{"compound": "ferroelectric orthorhombic HfO2", "system": "substitutional W on the Hf site, charge -3, spin 1/2, about C1 symmetry, nucleus: Hf with 7 O at 2.06 to 2.20 Å, 3.48 Å from the atom with the most spin", "method": "PBEsol on HSE06 geometries", "remark": "hardly checked against measurements for such a metal; the electron may be partly the host's own; the isotropic part lacks core polarization", "isotropic component of the ¹⁷⁷Hf hyperfine tensor [MHz]": 14.2, "¹⁷⁷Hf dipolar HFC A_dip (A∥ = A_iso + 2A_dip) [MHz]": 0.42}